First-principles data

La2Sc2CBi2 (I4/mmm)
functional: DFT (r2SCAN)
average spin moment per La atom including induced moments: 0.28 μB
average spin moment per Sc atom including induced moments: 0.31 μB

MnAuZn2 (Fm-3m)
functional: DFT (r2SCAN)
spontaneous magnetization: 0.80 T
electron spin polarisation at εF: -16 %

BaSrPBr (R3m)
functional: r2SCAN+rVV10
energy spacing of the two uppermost valence bands: 0.00 eV

intermetallic SrCa3Pd8 (R3m, #160)
functional: DFT (r2SCAN)
orbital-resolved DOS at EF for Sr 4d (eV⁻¹ per Sr atom): 0.24
orbital-resolved DOS at EF for Ca 3d (eV⁻¹ per Ca atom): 0.15
orbital-resolved DOS at EF for Pd 4d (eV⁻¹ per Pd atom): 0.45